Simulation summary

Compound & System & Method & TS bond distance H-O, shorter of the two bonds formed in the reaction [Å] & TS bond distance H-O, longer of the two bonds formed in the reaction [Å] & TS distance between the Hf and O atoms that become bonded [Å] & R(O-H) in the transition-state geometry, shorter of the two bonds broken [Å] & Transition-state interatomic distance of the O–H bond broken in the reaction, larger of two values [Å] & Transition-state interatomic distance of the Hf–O bond broken in the reaction [Å] \\
\hline
alpha-cristobalite SiO₂ (101) surface, single silanol coverage 4.9 /nm² & reaction O-Hf(OMe)3* + H2O + H2O → O-Hf(OH)(OMe)2* + MeOH + H2O (co-reactant's ligand exchange; following O-H* + Hf(OMe)4 → O-Hf(OMe)3* + MeOH; the grafted Hf is bonded to one O and one OH of the surface), cell cross-section 1.63 nm² parallel to the surface & r²SCAN+rVV10 & 1.14 & 1.30 & 2.20 & 1.13 & 1.28 & 2.17 \\